A Zn atom (bonded to 4 O; 2.23 Å from the defect) at interstitial H (charge -1; as a hydroxyl; nearest metals Zn at 2.2 Å, Ga at 2.2 Å, Ga at 2.6 Å, Zn at 2.8 Å and In at 3.1 Å) in amorphous InGaZnO4 was studied in LAK on r2SCAN geometries (remark: such values missed their lab check; a learned potential made the glass; metals trap two of the electrons, and in HSE06 such forms are almost never as stable as charge +1; includes a lasting rearrangement of the glass), where its quadrupole coupling C_Q of ⁶⁷Zn equals 18.5 MHz.